rev-vdW-DF2 run on Sn2TaS3Se3 in P3m1, no. 156 (remark: doubtful: it includes the strain energy of another functional's geometry) finished: formation energy = -0.57 eV per atom
r²SCAN run on Pb8Pd7 in P2/m, no. 10 finished: formation energy = -0.26 eV per atom
r2SCAN+rVV10 run on SrGe2I6 in C2/m, sheet, 1 layer finished: formation energy = -1.03 eV per atom
rev-vdW-DF2 run on GeSb2Se4 in R3m, no. 160 finished: formation energy = -0.24 eV per atom
GGA-PBEsol run on Ga5Ni4Ru in P4/mmm, no. 123 finished: formation energy = -0.40 eV per atom
PET-OMAD-S (machine-learned potential) run on AuAsTe in Cm, no. 8 finished: formation energy = -0.02 eV per atom
HSE run on PbMgS2 in C2/m, no. 12 finished: formation energy = -0.99 eV per atom
HSE run on Mg5S3TeSe in Imm2 finished: formation energy = -1.38 eV per atom
MS-B86bl run on Ag2SiSTe2 in Cmc2_1, no. 36 finished: formation energy = -0.09 eV per atom
rVV10 run on As2Sb2TeSe2 in Pm, no. 6 finished: formation energy = -0.09 eV per atom
HSE run on Heusler YAu2In in Fm-3m (remark: doubtful: it includes the strain energy of another functional's geometry) finished: formation energy = -0.77 eV per atom
HSE run on Zn2Zr4ON in Amm2, no. 38 finished: formation energy = -1.26 eV per atom